anticotunnite dimagnesium silicide | DFT (PBE) | theoretical density: 2.14 g/cc | energy relative to competing phases: 55 meV/atom | cohesive energy: 2.62 eV atom⁻¹ | electronic DOS g(E_F): 0.20 per eV per atom [expt.: Mg2Si (fluorite, Fm-3m): density 1.94 g/cm³ (293 K)]
Rb2Sb3 (space group No. 69) | r2SCAN+rVV10 | theoretical density: 4.29 g/cc | energy relative to competing phases: 13 meV/atom | cohesive energy: 2.46 eV atom⁻¹
SnZnRb2Te4 (space group No. 70) | r2SCAN+rVV10 | theoretical density: 4.51 g/cc | energy relative to competing phases: 83 meV/atom | cohesive energy: 2.80 eV atom⁻¹
TiFe3S4 (space group No. 215) | r2SCAN meta-GGA | theoretical density: 3.47 g/cc | cohesive energy: 4.58 eV atom⁻¹
tetragonal tungsten monoboride | r2SCAN meta-GGA | theoretical density: 15.58 g/cc | energy relative to competing phases: -59 meV/atom | electronic DOS g(E_F): 0.29 per eV per atom [expt.: density 16 g/cm³ (tetragonal, X-ray density)]
potassium tetrachloromanganate(II) (space group No. 11) | r2SCAN+U+rVV10 | theoretical density: 2.27 g/cc | energy relative to competing phases: 50 meV/atom
Ir2HfB2 (space group No. 9) | r2SCAN meta-GGA | theoretical density: 16.22 g/cc | energy relative to competing phases: 37 meV/atom | cohesive energy: 7.35 eV atom⁻¹
1T-titanium(IV) telluride | r2SCAN+rVV10 | theoretical density: 6.14 g/cc | cohesive energy: 4.14 eV atom⁻¹ | electronic DOS g(E_F): 0.416 per eV per atom [expt.: density 6.26 g/cm³ (CdI2 type, X-ray diffraction), cohesive energy 3.84 eV per atom (heats of formation)]
CuMg2As2 (space group No. 156) | DFT (PBEsol) | theoretical density: 4.62 g/cc | electronic DOS g(E_F): 0.36 per eV per atom
NiUSi (space group No. 62), no spin | r2SCAN meta-GGA | theoretical density: 11.20 g/cc | cohesive energy: 5.30 eV atom⁻¹ | electronic DOS g(E_F): 1.47 per eV per atom
actinium oxide iodide (space group No. 129) | r2SCAN+rVV10 | theoretical density: 7.35 g/cc | energy relative to competing phases: -191 meV/atom | cohesive energy: 5.82 eV atom⁻¹
Be2Y2O5 (space group No. 7) | r2SCAN meta-GGA | theoretical density: 4.67 g/cc | energy relative to competing phases: 204 meV/atom | cohesive energy: 6.61 eV atom⁻¹
CsCl-type LaIn (space group Pm-3m) | DFT (PBE) | theoretical density: 6.77 g/cc | energy relative to competing phases: -36 meV/atom | cohesive energy: 3.79 eV atom⁻¹ | electronic DOS g(E_F): 0.53 per eV per atom
CrVI2Cl2 (space group C2/c) | r2SCAN+U+rVV10 | theoretical density: 4.34 g/cc | energy relative to competing phases: 41 meV/atom
CoMnSi (space group No. 46) | r2SCAN meta-GGA | theoretical density: 6.60 g/cc | energy relative to competing phases: 8 meV/atom | cohesive energy: 4.66 eV atom⁻¹ | electronic DOS g(E_F): 0.27 per eV per atom
La2GeI2 (space group No. 166) | optB86b-vdW | theoretical density: 5.43 g/cc | energy relative to competing phases: -9 meV/atom